First-principles data

* Al2NP in Pmc21: PBEsol (remark: without LO-TO splitting) top zone-centre optical mode 670 cm⁻¹
* Ti4AlC2Se in P-6m2: r2SCAN+SOC volume per atom 14 Å3/atom
* Al5As4Sb in I-4: PBEsol (remark: without LO-TO splitting) top zone-centre optical mode 347 cm⁻¹
* Sc3ZrCu2 in P4/mmm, -1.2% biaxial strain in the (001) plane: PET-OMat-S (machine-learned potential) E(ε) − E(0) 1.731 meV atom⁻¹, average in-plane stress (tensile positive) -1.218 GPa